DFT results

Crystal & Symmetry & Case & Theory & Remark & Result \\
\hline
RuCoIrNiSi$_8$ & P2/m & - & PBEsol & doubtful: it includes the strain energy of another functional's geometry & ΔE$_{mix}$ vs. P2/m RuCo$_2$NiSi$_8$ and P2/m RuIr$_2$NiSi$_8$ -3.362 meV per atom \\
LiAgF$_2$ & Pmn2$_1$ & (110) face, 8.5 Å film & PET-MAD-S 1.6 (machine-learned potential) & - & γ$_{surf}$ 0.3 J/m^2 \\
trigonal HfS$_3$SeTa & No. 156 & - & r2SCAN+rVV10 & - & average DOS within approximately ±0.4 eV of the Fermi level 0.315 states/eV per atom \\
Mg$_2$SnSiN$_4$ & I-4 & Si-site Ga, 1 in 4 & PBEsol & - & total magnetization of the cell 1 μ_B; highest spin moment of any atom 0.104 μ_B \\
HfZr2N3 & Immm & O substituting for N (site 1 of 2), 6.67% O & r²SCAN & - & unit cell dimension a 3.226 Å; lattice constant b 4.559 Å; cell length c 9.700 Å; avg. dopant–NN distance (6 neighbors) 2.355 Å; relative change in volume per atom 0.100 % \\
3R-molybdenum disulfide & - & 2D form, 1 layer & PET-OMat-S+D3(BJ) (machine-learned potential) & - & cleavage energy 0.5 J/m^2 \\
TaNbC & P3m1 & (11-20) surface, 7.8 Å film & PBEsol & - & γ$_{surf}$ 3.5 J/m^2 \\
ZnGeP2 & P-4m2 & neutral Zn vacancy, 32-atom cell, from the pure elements & r²SCAN & - & energy of formation 3.0 eV \\
BiSbI6 & R3 & - & HSE06 & doubtful: it includes the strain energy of another functional's geometry & ΔE$_{mix}$ vs. R-3 BiI$_3$ and R-3 SbI$_3$ 0.243 meV per atom \\
VSe2 & P-3m1 & Sb substituting for Se, under +1.5% of biaxial strain in the (0001) plane, 1 in 16 & r²SCAN & doubtful & total magnetization of the cell 0.015 μ_B \\
In3PAsSb & P3m1 & (11-20) surface, 4.4 Å film & HSEsol & - & calculated E$_g$ 2.0 eV \\
SiO2 & - & (110) film, about 12 Å thick, with Se for the outermost O & PBE0@PBE & - & IP 7.8 eV \\